Simulation summary

At the r2SCAN+rVV10 on r2SCAN geometries level, one impact of a neutral 25 eV He atom on clean W(100) surface (normal incidence, impact parameters 1.81 Å and 1.89 Å to two topmost W atoms, T = 0 K) (remark: not checked against measurements; one trajectory, not a mean) shows a post-impact energy of the relaxed slab and all species leaving it, kinetic energy excluded, with respect to the original slab and the isolated projectile of 1.69 eV.
According to r2SCAN, one impact of a neutral 50 eV Ar atom on initially clean Si(100)-p(2×2) buckled-dimer surface with F at a coverage of 13.5 × 10¹⁴ cm⁻² (incident at 55° from the normal, on a line that passes 1.98 Å from F 1.0 Å above the top and 0.81 Å from F 0.9 Å above the top, slab at 0 K) (remark: not checked against measurements; the slab is thin for this impact; one trajectory, not a mean) has a post-impact energy of the relaxed slab and all species leaving it, kinetic energy excluded, with respect to the original slab and the isolated projectile of 7.74 eV.
According to r2SCAN+rVV10 on r2SCAN geometries, one impact of a neutral 25 eV Ar atom on (101) surface of α-cristobalite (SiO₂) with 4.9 Cl nm⁻² (impinging along the normal, aimed 0.1 Å from the highest Si, with the line 0.79 Å from an Cl atom 1.9 Å over the top and 0.10 Å from an Si atom in the top level, surface at 0 K) (remark: not checked against measurements; one trajectory, not a mean) has a post-impact energy of the relaxed slab and all species leaving it, kinetic energy excluded, with respect to the original slab and the isolated projectile of 4.49 eV.
According to r2SCAN+rVV10 on r2SCAN geometries, one impact of a neutral 15 eV Ar atom on bare Ge(100), with buckled dimers (p(2×2)) (incident along the normal, aimed at a point 0.1 Å from the highest Ge atom, on a line that passes 0.10 Å from Ge at the top and 1.87 Å from Ge 1.6 Å below the top, slab at 0 K) (remark: not checked against measurements; the slab is thin for this impact; not converged with the k-mesh; one trajectory, not a mean) has a post-impact energy of the relaxed slab and all species leaving it, kinetic energy excluded, with respect to the original slab and the isolated projectile of 5.23 eV.
According to PBEsol on r2SCAN geometries, one impact of a neutral 25 eV N atom on clean m-HfO₂(1̄11) (normal incidence, impact line 0.80 Å from an O atom 1.2 Å below the top and 1.59 Å from a Hf atom 1.2 Å below the top, slab at 0 K) (remark: not checked against measurements; one trajectory, not a mean) has a permanent energy change from the N impact (relaxed slab with the N and any ejected species at rest, vs. untouched slab and free projectile) of -2.48 eV.